{"compound": "ZrTiO4", "space_group": "I-4m2", "method": "DFT (PBEsol)", "unit-cell edge length a [Å]": 3.887, "c-axis lattice parameter [Å]": 10.15, "calculated density [g/cc]": 4.400, "mean distance to the closest neighbouring atom [Å]": 1.980, "mean Zr–neighbor distance (6 nearest neighbors) [Å]": 2.074, "observed": "ZrTiO4 (orthorhombic, Pbcn): density 5.15 g/cm³ (theoretical density from unit cell)"}
{"compound": "Mg2CdO3", "space_group": "P-3m1", "method": "DFT-LDA", "computed widest gap in the density of states around E_F [eV]": 1.814, "computed ε(lowest unoccupied) − ε(highest occupied) [eV]": 1.814}
{"compound": "(0001)-oriented phenacite-type Ge3N4 surface", "system": "film 7.8 angstroms in thickness", "method": "DFT (PBEsol)", "computed minimum direct band gap [eV]": 0.606}
{"compound": "TaNb3C3", "space_group": "R3m", "system": "neutral C vacancy (site 1 of 3), under +1.5% of biaxial strain in the (0001) plane (on the ordered crystal's own axes), 28-atom cell, from the pure elements", "method": "DFT (PBE)", "E_form [eV]": 1.80}